Crystal  Theory  Remark  Segregation energy from the same defect in bulk CuAl2 (negative if bound) [eV]
diffusion of the pair of substitutional S and a vacancy on Al sites along the (101)[010] symmetric tilt grain boundary in θ-CuAl2  PBEsol  not checked against measurements; a lower structure of the clean boundary exists  -0.52